clean (0001) surface of cobalt, MoCl5 adsorbed on a full inhibitor layer of (dimethylamino)trimethylsilane (bound by SiMe3(NMe2) → SiC5H14N* + ½ H2; 2.0 per nm²), 1.47 nm² supercell by rev-vdW-DF2//r²SCAN+rVV10 (remark: not checked against measurements; the inhibitors move aside, over an unknown barrier) -> ΔE_ads for the molecularly adsorbed state (negative = stable) -3.99 eV
clean (110) surface of molybdenum, MoCl5 adsorbed on a full inhibitor layer of diethyl sulfide (bound by Et2S → C2H5S* + C2H5*; 2.6 per nm²), 1.54 nm² supercell by optB88-vdW//r²SCAN+rVV10 (remark: not checked against measurements; the inhibitors move aside, over an unknown barrier) -> ΔE_ads for the molecularly adsorbed state (negative = stable) -4.32 eV
amorphous TiO2 with 4.1 OH/nm², tricarbonyl(trimethylenemethane)ruthenium adsorbed on a full inhibitor layer of acetic acid (bound by AcOH + OH* → C2H3O2* + H2O; 4.1 per nm²), 1.46 nm² supercell by r²SCAN+rVV10 (remark: not checked against measurements; one patch of a glass that a learned potential made) -> ΔE_ads for the molecularly adsorbed state (negative = stable) -0.79 eV
bare TiN(100), MoO2Cl2 adsorbed on a full inhibitor layer of trichloro(propyl)silane (bound by Si(nPr)Cl3 → SiC3H7Cl2* + Cl*; 1.7 per nm²), less one molecule per cell,, 1.78 nm² cell by r²SCAN+rVV10 (remark: not checked against measurements; its electronic state is in doubt) -> ΔE_ads for the molecularly adsorbed state (negative = stable) -4.31 eV
methyl-functionalized amorphous SiO2 (model of SiOCH) with 2.8 Si-CH3/nm² and 1.4 OH/nm², TiCl4 adsorbed, 1.45 nm² supercell by ωB97M-V//r²SCAN+rVV10 (remark: not checked against measurements; one patch of a glass that a learned potential made; the slab may have a lower form) -> ΔE_ads for the molecularly adsorbed state (negative = stable) -0.62 eV
amorphous HfO2 with 6.7 OH/nm², methoxo(methyl)bis(methylcyclopentadienyl)hafnium adsorbed on a full inhibitor layer of butylphosphonic acid (bound by BuPO3H2 + OH* → PC4H10O3* + H2O; 3.3 per nm²), less one molecule per cell,, 1.19 nm² supercell by rev-vdW-DF2//r²SCAN+rVV10 (remark: not checked against measurements; one patch of a glass that a learned potential made) -> ΔE_ads for the molecularly adsorbed state (negative = stable) -1.04 eV
clean (111) surface of copper, tricarbonyl(trimethylenemethane)ruthenium adsorbed on a full inhibitor layer of ethanethiol (bound by EtSH → C2H5S* + ½ H2; 6.1 per nm²), 1.48 nm² supercell by rev-vdW-DF2//r²SCAN+rVV10 (remark: not checked against measurements) -> ΔE_ads for the molecularly adsorbed state (negative = stable) -0.26 eV
m-ZrO2(-111) hydroxylated with 4.5 bridging OH nm⁻², tricarbonyl(trimethylenemethane)ruthenium adsorbed on a full inhibitor layer of aniline (bound by aniline + OH* → C6H6N* + H2O; 2.3 per nm²), less one molecule per cell,, 1.33 nm² supercell by optB88-vdW//r²SCAN+rVV10 (remark: not checked against measurements) -> ΔE_ads for the molecularly adsorbed state (negative = stable) -1.10 eV
amorphous Si3N4 with 4.3×10¹⁴ cm⁻² NH2 and 4.3×10¹⁴ cm⁻² NH, Mo(CO)6 adsorbed on a full inhibitor layer of methanesulfonic acid (bound by MeSO3H + NH2* → CH3SO3* + NH3; 3.4 per nm²), 1.16 nm² supercell by rev-vdW-DF2//r²SCAN+rVV10 (remark: not checked against measurements; one patch of a glass that a learned potential made; the slab has a lower form) -> ΔE_ads for the molecularly adsorbed state (negative = stable) -0.52 eV
clean (110) surface of tungsten, tris(dimethylamino)silane adsorbed on a full inhibitor layer of aniline (bound by aniline → C6H6N* + ½ H2; 2.0 per nm²), less one molecule per cell,, 1.48 nm² supercell by optB88-vdW//r²SCAN+rVV10 (remark: not checked against measurements) -> ΔE_ads for the molecularly adsorbed state (negative = stable) -1.34 eV
clean (0001) surface of ruthenium, NH3 adsorbed on a full inhibitor layer of acetylacetone (enol) (bound by Hacac → C5H7O2* + ½ H2; 2.5 per nm²), 1.57 nm² supercell by rev-vdW-DF2//r²SCAN+rVV10 (remark: r2SCAN+rVV10 missed its lab check on layers' densities and losses) -> ΔE_ads for the molecularly adsorbed state (negative = stable) -0.65 eV
native oxide of molybdenum, modeled as amorphous MoO3 with 4.1 OH per nm², tricarbonyl(2,3-dimethylbutadiene)ruthenium adsorbed, 1.46 nm² supercell by HSE06-D3(BJ)//r²SCAN+rVV10 (remark: not checked against measurements; an electron probably moves on adsorption; one patch of a glass that a learned potential made) -> ΔE_ads for the molecularly adsorbed state (negative = stable) -0.85 eV
bare C54 TiSi2(001) surface, tricarbonyl(trimethylenemethane)ruthenium adsorbed on a full inhibitor layer of acetylacetone (enol) (bound by Hacac → C5H7O2* + H*; 2.6 per nm²), less one molecule per cell,, 1.57 nm² supercell by rev-vdW-DF2//r²SCAN+rVV10 (remark: not checked against measurements; the slab has a lower form) -> ΔE_ads for the molecularly adsorbed state (negative = stable) -1.40 eV
amorphous Al2O3 with 7.2 OH/nm², bis(ethylcyclopentadienyl)ruthenium adsorbed on a full inhibitor layer of bis(dimethylamino)dimethylsilane (bound by SiMe2(NMe2)2 + H* → SiC4H12N* + C2H7N; 1.8 per nm²), less one molecule per cell,, 1.11 nm² supercell by HSE06-D3(BJ)//r²SCAN+rVV10 (remark: not checked against measurements; one patch of a glass that a learned potential made; the slab has a lower form) -> ΔE_ads for the molecularly adsorbed state (negative = stable) -1.28 eV
OH-terminated a-WO3 (4.1 OH/nm²) as a model for tungsten native oxide, MoCl5 adsorbed on a full inhibitor layer of butanethiol (bound by BuSH + OH* → C4H9S* + H2O; 4.1 per nm²), 1.46 nm² supercell by r²SCAN+rVV10 (remark: not checked against measurements; one patch of a glass that a learned potential made) -> ΔE_ads for the molecularly adsorbed state (negative = stable) -0.67 eV
amorphous Ta2O5 with 4.7 OH/nm², MoO2Cl2 adsorbed on a full inhibitor layer of ethanol (bound by EtOH + OH* → C2H5O* + H2O; 4.7 per nm²), 1.27 nm² supercell by rev-vdW-DF2//r²SCAN+rVV10 (remark: not checked against measurements; one patch of a glass that a learned potential made; the slab has a lower form) -> ΔE_ads for the molecularly adsorbed state (negative = stable) -0.66 eV